| compound | case | functional | remark | result |
|---|---|---|---|---|
| pristine Ru(0001) slab | band of the rock of CH2 bonded to C and three Ru (2 modes per cell) at the reacting site after the step ZnEt* → Zn* + Et* (earlier: ZnEt2 dissociates at its bond to Et), cell area 1.0 nm² | r²SCAN+rVV10 | such values missed their lab check in r2SCAN+rVV10; the product may have lower forms | ν̃_harm of the band's lowest-wavenumber component 613 cm-1; highest harmonic frequency in the band 618 cm-1 |
| otherwise H-terminated Si(110) | band of the Si-H stretch of SiH bonded to three Si (mixed with the As-H stretch of AsH2 bonded to Si; 3 modes per cell) at the reacting site after the step AsH3(g) → AsH2* + H* (at two bonded surface atoms (bare Si and bare Si)), cell area 1.3 nm² | r²SCAN+rVV10 | the product may have lower forms | ν̃_harm of the band's lowest-wavenumber component 2140 cm-1; highest harmonic frequency in the band 2173 cm-1 |
| Ge(111), with one H on each top Ge atom | band of the Ge-H stretch of GeH bonded to three Ge (5 modes per cell) at the reacting site before the step Ge-H* + Hf(NMe2)4 → Ge-Hf(NMe2)3* + HNMe2, 1.2 nm² cell | r²SCAN+rVV10 | - | ν̃_harm of the band's lowest-wavenumber component 2037 cm-1; highest harmonic frequency in the band 2046 cm-1 |
| hydroxylated (-111) surface of monoclinic HfO2 with 2.3 terminal OH/nm² and 2.3 bridging OH/nm² | band of the umbrella of CH3 bonded to In (2 modes per cell) at the reacting site after the step O-H* + InMe3 → O-InMe2* + CH4, cell area 1.3 nm² | r²SCAN+rVV10 | such values missed their lab check in r2SCAN+rVV10; noisy force constants; the product may have lower forms | ν̃_harm of the band's lowest-wavenumber component 1175 cm-1; highest harmonic frequency in the band 1188 cm-1 |
| α-cristobalite SiO2(101) surface with 4.9 single silanol groups per nm² | band of the Si-O stretch of OH bonded to Si (mixed with the bend of OH bonded to Si; motion of the slab's own bonds; the higher in wavenumber of 2 such; 2 modes per cell) at the reacting site after the step O-H* + Hf(MeCp)2Me(OMe) → O-Hf(MeCp)2Me* + MeOH, cell area 1.6 nm² | r²SCAN+rVV10 | such values missed their lab check in r2SCAN+rVV10; the product may have lower forms | ν̃_harm of the band's lowest-wavenumber component 967 cm-1; highest harmonic frequency in the band 978 cm-1; harmonic vibrational frequency for an electric field normal to the surface 973 cm-1; harmonic frequency ω as probed by a surface-parallel IR field 968 cm-1 |
| bare Mo(110) | band of the antisymmetric deformation of CH3 bonded to N (the higher in wavenumber of 2 such; 2 modes per cell) at the reacting site before the step NMe2* → MeN=CH2* + H* (earlier: NMe2 is adsorbed alone), 1.1 nm² cell | r²SCAN+rVV10 | such values missed their lab check in r2SCAN+rVV10 | ν̃_harm of the band's lowest-wavenumber component 1466 cm-1; highest harmonic frequency in the band 1477 cm-1 |
| β-phase Si3N4 (0001) surface with areal densities of 6.0 NH2/nm² and 6.0 NH/nm² | band of the scissor of NH2 bonded to Hf (mixed with the scissor of NH2 bonded to Hf and Si; 3 modes per cell) at the reacting site before the step N-H* + N-Hf(NH2)3* → (N)2Hf(NH2)2* + NH3 (earlier: HfCl4 binds at N-H and loses Cl as HCl, then NH3 replaces the grafted group's Cl with NH2, releasing HCl (three times)), cell area 1.5 nm² | r²SCAN+rVV10 | such values missed their lab check in r2SCAN+rVV10 | ν̃_harm of the band's lowest-wavenumber component 1534 cm-1; highest harmonic frequency in the band 1569 cm-1; harmonic vibrational frequency for an electric field normal to the surface 1565 cm-1; harmonic frequency ω as probed by a surface-parallel IR field 1537 cm-1 |
| pristine Ir(111) slab | band of the antisymmetric deformation of CH3 bonded to N (the higher in wavenumber of 2 such; 2 modes per cell) at the reacting site before the step SiMe3* → SiMe2* + Me* (earlier: SiMe3(NMe2) dissociates at its bond to NMe2), cell area 1.0 nm² | r²SCAN+rVV10 | such values missed their lab check in r2SCAN+rVV10 | ν̃_harm of the band's lowest-wavenumber component 1453 cm-1; highest harmonic frequency in the band 1470 cm-1 |
| saturated AlN(10-10) with one Al–NH2 bond per topmost Al and one N–H bond per topmost N | band of the antisymmetric N-H stretch of weakly hydrogen-bonded NH2 bonded to Al (2 modes per cell) at the reacting site before the step N-H* + N-Hf(NH2)3* → (N)2Hf(NH2)2* + NH3 (earlier: HfCl4 binds at N-H and loses Cl as HCl, then NH3 replaces the grafted group's Cl with NH2, releasing HCl (three times)), cell area 0.9 nm² | r²SCAN+rVV10 | - | ν̃_harm of the band's lowest-wavenumber component 3556 cm-1; highest harmonic frequency in the band 3576 cm-1 |
| anatase TiO2(001) with a terminal OH density of 4.7 nm⁻² | band of the Ti-O stretch of OH bonded to Ti (the lower in wavenumber of 2 such; 3 modes per cell), cell area 1.3 nm² | r²SCAN+rVV10 | such values missed their lab check in r2SCAN+rVV10; the real surface's full reconstruction is left out | ν̃_harm of the band's lowest-wavenumber component 645 cm-1; highest harmonic frequency in the band 658 cm-1 |
| clean MgO(100) | band of the antisymmetric C-H stretch of CH3 bonded to Si (4 modes per cell) at the reacting site after the step SiMe3(NMe2) → SiMe3* + NMe2*, cell area 1.4 nm² | r²SCAN+rVV10 | such values missed their lab check in r2SCAN+rVV10; the product may have lower forms | ν̃_harm of the band's lowest-wavenumber component 3087 cm-1; highest harmonic frequency in the band 3098 cm-1 |
| pristine Cu(100) slab | band of the symmetric C-H stretch of CH3 bonded to Si (3 modes per cell) at the reacting site after the step SiMe3(NMe2) → SiMe3* + NMe2*, cell area 1.0 nm² | r²SCAN+rVV10 | such values missed their lab check in r2SCAN+rVV10; the product may have lower forms | ν̃_harm of the band's lowest-wavenumber component 2955 cm-1; highest harmonic frequency in the band 2979 cm-1 |